Simulation summary

Within r2SCAN+D3(BJ), NbSn2Se2S4 (C2/m) is found to have an average distance d_avg from S to the 3 nearest atoms of 2.558 Å and an average distance d_avg from Se to the 3 nearest atoms of 2.661 Å.
Al2TeSSe (Cc) was studied in r²SCAN, where its average distance d_avg from S to the 3 nearest atoms equals 2.305 Å and its average distance d_avg from Te to the 3 nearest atoms equals 2.658 Å.
Within r2SCAN+D3(BJ), Zr4TeSSe6 (Pm, monoclinic) is found to have an average distance d_avg from S to the 3 nearest atoms of 2.569 Å and an average distance d_avg from Te to the 3 nearest atoms of 2.897 Å.
Sn4SeSTe2 (Pm, monoclinic) was studied in r²SCAN, where its average distance d_avg from S to the 3 nearest atoms equals 2.656 Å and its average distance d_avg from Se to the 3 nearest atoms equals 2.767 Å.
Within r2SCAN+D3(BJ), PdNb2Se3S3 (Cm) is found to have an average distance d_avg from S to the 3 nearest atoms of 2.463 Å and an average distance d_avg from Se to the 3 nearest atoms of 2.597 Å.
Within r2SCAN+rVV10, ZrSnPtS6 (Cm, monoclinic) is found to have an average distance d_avg from S to the 3 nearest atoms of 2.517 Å.
Within r2SCAN+rVV10, Ti2Pt2SeS3Te4 (P1, triclinic) is found to have an average distance d_avg from S to the 3 nearest atoms of 2.417 Å.
SnPtTe2S2 (P-1, triclinic) was studied in rev-vdW-DF2, where its average distance d_avg from S to the 3 nearest atoms equals 2.543 Å.
NbSn2Te2S2Se2 (Cm, monoclinic) was studied in r2SCAN+D3(BJ), where its average distance d_avg from S to the 3 nearest atoms equals 2.582 Å and its average distance d_avg from Te to the 3 nearest atoms equals 2.897 Å.
Ti2MnS6 (C2/m, monoclinic) was studied in r2SCAN+rVV10, where its average distance d_avg from S to the 3 nearest atoms equals 2.394 Å.
Within r2SCAN+D3(BJ), AlTaSeS3 (C2/m, monoclinic) is found to have an average distance d_avg from S to the 3 nearest atoms of 2.424 Å and an average distance d_avg from Se to the 3 nearest atoms of 2.585 Å.
Within r2SCAN+D3(BJ), HfNbSeSTe2 (P1) is found to have an average distance d_avg from S to the 3 nearest atoms of 2.490 Å.